Computed values

(101) surface of α-cristobalite SiO2 with 4.9 Q³ silanols/nm², band of the antisymmetric Hf-Cl stretch of Cl bonded to Hf (mixed with the skeletal bend at Si bonded to four O; 2 modes per cell) at the reacting site after the step Si-O-H* + HfCl4 → Si-O-HfCl3* + HCl (earlier: SiCl4 binds at O-H and loses Cl as HCl, then H2O replaces the grafted group's Cl with OH, releasing HCl (three times)), cell area 1.6 nm² | DFT (PBEsol) (remark: such values missed their lab check in r2SCAN+rVV10; the product may have lower forms; less sure, as it couples to atoms that were held) | harmonic wavenumber (intensity-weighted mean): 333 cm-1